| Crystal | Space group | System | Functional | Remark | Surface energy per unit area [J/m²] |
|---|---|---|---|---|---|
| Sc₃GeS₂ (001) surface | Immm, No. 71 | 11.2 Å film | r²SCAN | - | 1.14 |
| ZrTa₂ (101̄0) surface | P6₃/mmc, No. 194 | 14.4 Å film | EAM (force field) | - | 1.66 |
| TiVMo₂N₄ (112̄0) surface | P3m1, No. 156 | 4.2 Å film | MACE-MPA-0 (machine-learned potential) | - | 1.94 |
| V₂Pd₃ (100) surface | Cmcm, No. 63 | 13.5 Å film | MEAM (force field) | - | 2.06 |
| WB₂ (tungsten diboride) | R3̄m, No. 166 | (101̄1) slab, 12.3 Å film | PET-OMat-S (machine-learned potential) | - | 2.78 |
| CaPuO₄ (112̄0) surface | R3̄m, No. 166 | 5.8 Å film | r²SCAN | doubtful: it includes the strain energy of another functional's geometry | 0.83 |
| LaAuO (112̄0) surface | R3̄m, No. 166 | 10.1 Å film | GGA-PBEsol | - | 0.73 |
| Sc₅Pt₄Zn (110) surface | P4/mmm, No. 123 | 9.4 Å film | optB88-vdW | doubtful: it includes the strain energy of another functional's geometry | 1.54 |